Simulation summary

Task: estimate the HSE result for N on O's site in HfO2 (space group Pca21) (charge 0, spin 1/2, on the O site with 3 Hf at a mean 2.10 Å, about C1 symmetry) (remark: the electron may be partly the host's own).
Answer: net spin magnetization summed over all Hf sites -0.01 electrons, net spin magnetization summed over all N sites 0.84 electrons and net spin magnetization summed over all O sites 0.17 electrons